Computed values

Task: estimate the PBE result for MnPtNi2 intermetallic (C2/m).
Answer: volume 12.9 Å³ per atom

Q: What does PET-MAD-S 1.6 (machine-learned potential) give for BaCaHf2O6 (Pm) (+0.75% uniaxial strain along [010])?
A: The volume is 14.3 Å³ per atom.

Q: What does MACE-MPA-0 (machine-learned potential) give for Si3C (R3m) (-4.5% uniaxial strain along [1-100])?
A: The volume is 14.3 Å³ per atom.

Q: What does PET-OMat-S (machine-learned potential) give for Ge3Ni4Si (Pmn21) (uniaxial strain ε = +1% along [001])?
A: The volume is 13.3 Å³ per atom.